crystal of SnS grown at anion share 1 and a temperature of 350 °C, with sodium doping of 10^18.3 per cm³
functional: VASP (PBEsol with hybrid band edges)
remark: an upper limit
log10 of the compensating charge concentration in cm⁻³: 12

crystal of WS₂ grown at anion share 0.65 and a temperature of 1100 °C, with niobium doping of 10^20.4 per cm³
functional: VASP (PBEsol)
remark: an upper limit
log10 of the compensating charge concentration in cm⁻³: 12

20% MoS₂-alloyed WS₂:Nb (N_Nb = 10^20.46 cm⁻³, T_growth = 1100 °C, anion share = 0.92)
functional: VASP (PBEsol with hybrid band edges)
remark: an upper limit
log10 of the compensating charge concentration in cm⁻³: 12

CuInSe₂ (dopant: Zn, doping density: 10^15/cm³, growth: 750 °C at anion share 1 and Cu share 0.86)
functional: VASP (PBEsol with hybrid band edges)
log10 of the compensating charge concentration in cm⁻³: 20.65
μ − μ_sat: -1.41 eV

BAs, doped with 10^18.84 cm⁻³ Be, grown at 900 °C with anion share 0.15 and 10^−3 bar of hydrogen, annealed at 900 °C
functional: HSE (25% exact exchange, 33% in cubic BN) defect energies in mass action
remark: an upper limit
log10 of the compensating charge concentration in cm⁻³: 12

Ge, doped with 10^20.45 cm⁻³ Ga and 10^20 cm⁻³ Sn, grown at 900 °C
functional: our DFT code (r2SCAN)
remark: an upper limit
log10 of the compensating charge concentration in cm⁻³: 12

crystal of SnO grown at anion share 1 and a temperature of 475 °C, with indium doping of 10^17.65 per cm³
functional: VASP (PBEsol with hybrid band edges)
remark: an upper limit
log10 of the compensating charge concentration in cm⁻³: 12

Ga-doped Ge (10^20 cm⁻³) grown at 800 °C
functional: HSE (25% exact exchange in Si, 33% in Ge) defect energies in mass action
remark: an upper limit
log10 of the compensating charge concentration in cm⁻³: 12

B-doped 4H-SiC (10^17 cm⁻³) grown at 1425 °C with an anion share of 0.8
functional: our DFT code (r2SCAN)
remark: an upper limit
log10 of the compensating charge concentration in cm⁻³: 12

beryllium-doped GaP with a dopant concentration of 10^17.05 cm⁻³, annealed at 500 °C after growth at 700 °C, an anion share of 0.45 and a hydrogen partial pressure of 10^−2 bar
functional: HSE (33% exact exchange) defect energies in mass action
remark: an upper limit
log10 of the compensating charge concentration in cm⁻³: 12

crystal of CuAlO₂ with magnesium doping of 10^15.8 per cm³, thermally annealed at 500 °C following 500 °C growth at anion share 1 and copper share 0.5 under hydrogen at 10^−2 bar
functional: VASP (PBEsol)
remark: hydrogen from H2 or its compound with the anion, whichever gives it the lower chemical potential; an upper limit
log10 of the compensating charge concentration in cm⁻³: 12

crystal of GaSb grown at anion share 0.6 and a temperature of 550 °C, with cadmium doping of 10^18.82 per cm³
functional: our DFT code (r2SCAN)
remark: an upper limit
log10 of the compensating charge concentration in cm⁻³: 12

crystal of SnO grown at anion share 1 and a temperature of 300 °C, with thallium doping of 10^17.5 per cm³
functional: VASP (PBEsol with hybrid band edges)
remark: an upper limit
log10 of the compensating charge concentration in cm⁻³: 12

40% CuBr-alloyed CuI:Li (N_Li = 10^18.5 cm⁻³, T_growth = 200 °C, anion share = 0.8)
functional: HSE (33% exact exchange) defect energies in mass action
remark: an upper limit
log10 of the compensating charge concentration in cm⁻³: 12

aluminum-doped GeO₂ with a dopant concentration of 10^15 cm⁻³, annealed at 1000 °C after growth at 1010 °C, an anion share of 1 and a hydrogen partial pressure of 10^0 bar
functional: our DFT code (r2SCAN)
remark: hydrogen from H2 or its compound with the anion, whichever gives it the lower chemical potential; an upper limit
log10 of the compensating charge concentration in cm⁻³: 12

CuGaO₂ (dopant: Li, doping density: 10^15/cm³, growth: 970 °C at anion share 0.54 and Cu share 1)
functional: VASP (PBEsol with hybrid band edges)
log10 of the compensating charge concentration in cm⁻³: 17.93